We ran PBEsol+D3(BJ) on the (110) face of LiKO (Cmce, No. 64) (12.8 Å slab) and found that its computed Eg^dir is 1.621 eV. When AuSn2Bi (R3m) is calculated with MACE-MPA-0 (machine-learned potential) (remark: without LO-TO splitting), the top zone-centre optical mode is 112 cm-1.